Simulation summary

PdGeTe [P213], neutral Ge-on-Pd antisite, 24-atom cell
functional: r2SCAN
mean outward shift of the defect site's first shell of neighbours: 0.093 Å
largest shift of a host atom: 0.164 Å

In$_6$N$_5$As [P3m1], neutral V$_{In}$ defect (site 3 of 6), 36-atom host supercell
functional: r2SCAN
mean outward shift of the defect site's first shell of neighbours: 0.406 Å
largest shift of a host atom: 0.704 Å

La$_5$Rh$_2$Ge [Fmmm], neutral Ge$_{Rh}$ defect, 32-atom host supercell
functional: r2SCAN
mean outward shift of the defect site's first shell of neighbours: 0.062 Å
largest shift of a host atom: 0.171 Å

SrNi2TeO6 [R3], neutral Ni vacancy (site 2 of 2), 40-atom cell
functional: r2SCAN
mean outward shift of the defect site's first shell of neighbours: 0.163 Å
largest shift of a host atom: 0.303 Å

Nb$_2$W$_3$Mo$_2$ [R-3m], neutral V$_{W}$ defect (next to 1 Mo, 3 Nb and 4 W), 28-atom host supercell
functional: r2SCAN
mean outward shift of the defect site's first shell of neighbours: -0.032 Å
largest shift of a host atom: 0.109 Å

TaNb$_2$W$_2$Mo [Amm2], neutral V$_{Nb}$ defect (14-fold site), 24-atom host supercell
functional: r2SCAN
mean outward shift of the defect site's first shell of neighbours: -0.035 Å
largest shift of a host atom: 0.091 Å

Mg$_2$PbMnO$_6$ [R3], neutral V$_{Mg}$ defect (site 2 of 2), 40-atom host supercell
functional: r2SCAN
mean outward shift of the defect site's first shell of neighbours: 0.142 Å
largest shift of a host atom: 0.172 Å

Hf$_2$TiPt$_9$ [P4/mmm], neutral V$_{Hf}$ defect, 48-atom host supercell
functional: r2SCAN
mean outward shift of the defect site's first shell of neighbours: -0.018 Å
largest shift of a host atom: 0.092 Å

ordered CaGa$_{0.5}$Al$_{0.5}$ [Cmcm], neutral V$_{Al}$ defect, 32-atom host supercell
functional: r2SCAN
mean outward shift of the defect site's first shell of neighbours: 0.017 Å
largest shift of a host atom: 0.090 Å

TaMo7 [P4/mmm], neutral Mo-on-Ta antisite, 32-atom cell
functional: r2SCAN
mean outward shift of the defect site's first shell of neighbours: -0.024 Å
largest shift of a host atom: 0.024 Å

ordered In$_{0.4}$Al$_{0.6}$As$_{0.8}$Sb$_{0.2}$ [I-4m2], neutral Al$_{As}$ defect (site 1 of 2), 30-atom host supercell
functional: r2SCAN
mean outward shift of the defect site's first shell of neighbours: 0.042 Å
largest shift of a host atom: 0.143 Å

RaHfO$_3$ [Pm-3m], neutral Ra$_{Hf}$ defect, 35-atom host supercell
functional: r2SCAN
mean outward shift of the defect site's first shell of neighbours: 0.245 Å
largest shift of a host atom: 0.260 Å

BaZnAl$_3$ [I4mm], neutral V$_{Al}$ defect (4-fold site), 45-atom host supercell
functional: r2SCAN
mean outward shift of the defect site's first shell of neighbours: 0.035 Å
largest shift of a host atom: 0.182 Å

Ti$_4$CuSi$_4$ [C2/m], neutral V$_{Ti}$ defect (7-fold site), 27-atom host supercell
functional: r2SCAN
mean outward shift of the defect site's first shell of neighbours: -0.046 Å
largest shift of a host atom: 0.096 Å

NbMoSeTe3 [P3m1], neutral Mo-on-Se antisite, 24-atom cell
functional: r2SCAN+rVV10
mean outward shift of the defect site's first shell of neighbours: 0.133 Å
largest shift of a host atom: 0.192 Å

MgY$_3$Zn$_4$ [R-3m], neutral Y$_{Mg}$ defect, 32-atom host supercell
functional: r2SCAN
mean outward shift of the defect site's first shell of neighbours: 0.048 Å
largest shift of a host atom: 0.069 Å

Hf$_2$Ta$_2$C$_3$N [Pmmm], neutral V$_{Hf}$ defect (next to 4 C and 2 N), 32-atom host supercell
functional: r2SCAN
mean outward shift of the defect site's first shell of neighbours: 0.051 Å
largest shift of a host atom: 0.102 Å

CdNiC$_2$O$_6$ [R-3], neutral V$_{C}$ defect, 40-atom host supercell
functional: r2SCAN
mean outward shift of the defect site's first shell of neighbours: 0.167 Å
largest shift of a host atom: 0.407 Å

SrZnBiH [P3m1], neutral V$_{H}$ defect, 36-atom host supercell
functional: r2SCAN
mean outward shift of the defect site's first shell of neighbours: -0.210 Å
largest shift of a host atom: 0.210 Å

V$_3$Sn [P4/mmm], neutral v$_{Sn}$ defect, 32-atom host supercell
functional: r2SCAN
mean outward shift of the defect site's first shell of neighbours: -0.107 Å
largest shift of a host atom: 0.179 Å

CaMg$_5$Se$_6$ [C2/m], neutral V$_{Mg}$ defect (site 2 of 3), 36-atom host supercell
functional: r2SCAN
mean outward shift of the defect site's first shell of neighbours: 0.094 Å
largest shift of a host atom: 0.107 Å

ordered Rb$_{1.5}$K$_{0.5}$AgP [Pm], neutral V$_{K}$ defect, 32-atom host supercell
functional: r2SCAN
mean outward shift of the defect site's first shell of neighbours: -0.048 Å
largest shift of a host atom: 0.563 Å

Nb2AuC [R-3m], neutral Nb vacancy, 28-atom cell
functional: r2SCAN
mean outward shift of the defect site's first shell of neighbours: 0.062 Å
largest shift of a host atom: 0.182 Å

TiFe$_2$Co$_5$ [I4/mmm], neutral Fe$_{Ti}$ defect, 32-atom host supercell
functional: PBEsol
remark: doubtful
mean outward shift of the defect site's first shell of neighbours: -0.025 Å
largest shift of a host atom: 0.046 Å